With PET-OMat-S (machine-learned potential), we obtain for RbAgH3 (I4/mmm, no. 139) a modulus of rigidity (Hill average) of 9.48 GPa, an E_Hill of 22.66 GPa, a C11 of 25.95 GPa, a C12 of -0.01 GPa, a C13 of 9.17 GPa and a C33 of 24.39 GPa.
Calculations on IrPt2Cu (Pmmm, no. 47) with SevenNet-0 (machine-learned potential) (remark: doubtful: it relaxed to a cell whose proportions differ from the given one's by over 8%) yield a modulus of rigidity (Hill average) of 41.23 GPa, an E_Hill of 117.0 GPa, an isotropic Poisson ratio (VRH) of 0.418, a polycrystalline longitudinal sound velocity of 3.986 km/s, a transverse elastic wave velocity in the polycrystal of 1.495 km/s and a θ_D from elastic constants of 207.0 K.